Q: What does r2SCAN+rVV10 give for the reaction Si-O + CH3OH → Si-OCH3 + H-O of one molecule with one Si-O bond in organosilicate glass (SiCOH) with one methyl group to three Si (modelled as Si30C10O55H30) (at one 1.6 Å bond picked as typical, with the attacked Si bonded to 4 O, and the leaving O to 2 Si at an angle of 147° to the bond, with the molecule beside it, before it reacts) (remark: the glass is a bond-switching model)?
A: The leaving-group distance d(Si–O_lg) at the attacked Si is 1.60 Å, the distance between the attacked Si and the O of the molecule is 3.57 Å, the d(O_molecule–H_transferred) is 0.97 Å and the distance of the transferred hydrogen atom from the leaving oxygen atom is 2.56 Å.

Task: estimate the HSE06-D3(BJ)//r2SCAN+rVV10 with a ωB97M-V cluster correction result for the reaction O-SiH3* + OH → O-SiH2(OH)* + H (ligand's substitution by a radical; following O-H* + SiH3(NiPr2) → O-SiH3* + HNiPr2; the grafted Si is bonded to one O of the surface) on (101) surface of α-cristobalite SiO2 with 4.9 Q³ silanols per nm² (1.63 nm² supercell) (remark: not checked against measurements; no saddle was found).
Answer: overall E_a (max. rise from any state to a later state, incl. desorption) 0.03 eV

Q: What does RPBE on rescaled rev-vdW-DF2 geometries give for inward diffusion of O at the Ni-terminated δ-Ni2Si(100) surface (axes b < a < c, 1.9 O atoms/nm², from its most stable site up to 2.15 Å deep to that 2.15 to 4.3 Å deep) (remark: not checked against measurements; a whole plane shifted sideways, so it may depend on the slab's size; a lower route may have been missed; not the effective barrier, as the route passes a lower minimum that would trap the atom)?
A: The saddle-point energy relative to the initial site, ZPE not included is 1.39 eV.

Q: What does r²SCAN give for a-SiOₓ, x = 1.5, with a single Ge interstitial (charge state +2, E_F at midgap, averaged over the lowest-energy site of each cell) (remark: not checked against measurements; the glass is a bond-switching model)?
A: The solution energy with bulk germanium as the reference state is 5.27 eV and the solution energy relative to an isolated Ge atom is 1.39 eV.

Q: What does LAK on r2SCAN geometries give for an O atom (bonded to 2 In and 2 Zn; 2.86 Å from the defect) at an O vacancy holding two H (charge +2; as one H on metal and a hydroxyl; the missing O was bonded to 3 In and 1 Zn; nearest metals Zn at 1.8 Å, In at 2.2 Å, In at 2.3 Å, In at 2.8 Å and In at 3.0 Å) in amorphous ternary oxide containing indium and zinc in a mole ratio of 1 to 1 (remark: such values missed their lab check; a learned potential made the glass)?
A: The ¹⁷O quadrupolar coupling constant C_Q is 1.49 MHz.

Task: estimate the PBEsol on HSE06 geometries result for B on the Si site adjacent to S on the C site (BSi–SC) in 4H-SiC (4H polytype, charge 0, spin 1/2, on the hexagonal site of C and the hexagonal site of Si, about Cs symmetry, nucleus: B with 3 C at 1.69 Å and 1 S at 2.09 Å, part of the defect, 3.61 Å from the atom with the most spin) (remark: the cell is far too small for this state; sensitive to the k-mesh).
Answer: isotropic hyperfine parameter a for ¹¹B 0.37 MHz, dipolar hyperfine coupling T of ¹¹B (A∥ = a_iso + 2T) 0.16 MHz, e²qQ/h for ¹¹B 2.69 MHz and net spin within the atom's Voronoi cell 0.001 electrons

Task: estimate the r²SCAN result for a Ga-on-As antisite adjacent to an As vacancy defect (GaAs–VAs) in zinc-blende GaAs (ground-state structure at each charge state q).
Answer: charge-state transition level (0/+1) referenced to the VBM 0.16 eV, pressure coefficient of ε(+1/0) − E_V -186 meV/GPa and pressure coefficient of the depth of the (+1/0) charge transition level below the conduction band edge 297 meV/GPa

Q: What does r2SCAN+rVV10 on rescaled rev-vdW-DF2 geometries give for F out-diffusion at the Si/Ti-terminated C54-TiSi2(131) surface (axes a < b < c, the most weakly bound atom of an adsorbed layer of 5.4 F atoms/nm² (4 per cell), with the others left on the surface, from its most stable site 2.15 to 4.3 Å deep to that up to 2.15 Å deep) (remark: not checked against measurements; metastable, as a structure with a displaced host atom lies lower; the saddle leads to a state with a displaced host atom)?
A: The overall activation energy (no ZPE) is 1.36 eV.

Q: What does r²SCAN give for S on the N site adjacent to a Ga vacancy defect (SN–VGa) in hexagonal GaN (net spin moment: 3 μB for charge +1, 2 μB for charge 0, metastable defect configuration for charge 0) (remark: the spin is unsure; such values missed their lab check)?
A: The PL FWHM (0 K, electron capture, initial charge +1) is 0.30 eV.

Task: estimate the HSE result for Te on the O site (TeO) in alpha-Al2O3 (R-3c, rhombohedral) (M_tot = 1 μ_B at q = +1, M_tot = 0 μ_B at q = 0) (remark: such values missed their lab check).
Answer: structural relaxation energy of the q = +1 state from the atomic positions of the q = 0 state 1.29 eV, Huang–Rhys factor on the q = +1 potential energy surface, starting from the q = 0 structure 29, effective mode energy in charge state +1, one-dimensional +1/0 configuration coordinate 35 meV, structural relaxation energy of the q = 0 state from the atomic positions of the q = +1 state 1.40 eV, Huang–Rhys factor on the q = 0 potential energy surface, starting from the q = +1 structure 33 and effective mode energy in charge state 0, one-dimensional +1/0 configuration coordinate 34 meV

Task: estimate the r2SCAN+rVV10 result for the etch step *WOF + *F → WOF2(g) (the W is an adatom, and takes F from the terrace) on W(110) with a terrace F coverage of 0.9 nm⁻² (1.13 nm² surface cell) (remark: not checked against measurements; a higher saddle may lie on the way; a structure isn't fully relaxed; its electronic state is in doubt; the open-shell product is less sure).
Answer: overall activation barrier including product desorption (maximum energy increase from any state to a subsequent one) 5.42 eV

Task: estimate the PBE0-D3(BJ)/SMD//B3LYP-D4 result for the aqueous cleavage of the Si-O bond of Si(OH)-O at a corner of the cube Si8O12, whose other corners bear H (a cluster model of SiO2) by acid hydrolysis with H3O⁺ (3 extra explicit H2O, [etchant] = 1 M, associative pathway) (remark: this method missed its lab check; probably too high, as the hydronium must stay beside the bond).
Answer: G(reactant complex) − G(separated reactants) at 25 °C 32.3 kJ/mol, ΔG‡(TS1) vs. separated reactants (Si–O formation + H transfer, 25 °C) 81.8 kJ/mol, free-energy difference at 25 °C (first intermediate, an adduct, minus separated reactants) 82.0 kJ/mol, ΔG(separated reactants → adduct Int2) at 25 °C 99.0 kJ/mol, TS3 free energy vs. free reactants (Si-O bond rupture, 25 °C) 100.8 kJ/mol and Gibbs free energy of the product complex relative to the separated reactants at 25 °C 44.5 kJ/mol

Task: estimate the HSE06 on r2SCAN geometries result for F-43m AlSb containing 5.4×10²⁰ cm⁻³ of S_Sb defects (3.12% of Sb sites) (periodically arranged neutral impurities, cell dimensions from r2SCAN+rVV10 for the undoped crystal, no spin-orbit interaction) (remark: not checked against measurements; its carriers are neither clearly free nor bound).
Answer: E_c(L) − E_CBM in the undoped host 0.191 eV and energy separation of the Γ valley from the lowest conduction band minimum in the undoped crystal 0.527 eV

Task: estimate the optB86b-vdW on r2SCAN geometries result for Cd interstitial migration in Ta2AlC (tantalum aluminum carbide) (P63/mmc, hexagonal) (remark: not checked against measurements).
Answer: migration energy in the (001) plane 0.14 eV, upper bound on the barrier to 3D long-range migration, E_m 10.98 eV and solution energy at the highest saddle point, relative to bulk Cd 3.17 eV

Task: estimate the r2SCAN on r2SCAN+rVV10 geometries result for a surface O atom (bonded to 2 Hf, and to C of the adsorbate; 0.1 Å below the adsorbate-free surface's top heavy atom) beside reacted hexafluorobutadiene (turned into C4HF6 (with H from the slab, on Hf and O)) on hydroxylated monoclinic HfO2(001) surface (7.6 bridging OH/nm²) (adsorbate coverage of 0.95 per nm²) (remark: other products may be lower).
Answer: ground-state q_Bader(O) -1.29 e and atoms-in-molecules (AIM) charge on O with the core vacancy present and its charge counted -0.75 e

Task: estimate the r²SCAN result for an O atom (bonded to 2 Ga and 1 Zn at 1.80 to 1.97 Å) in amorphous Ga-Zn oxide (Ga:Zn = 2:1) (defect-free, quenched sample 7) (remark: such values missed their lab check; a learned potential made the glass).
Answer: ¹⁷O quadrupolar coupling constant C_Q 4.96 MHz and asymmetry parameter of the nuclear quadrupole interaction 0.33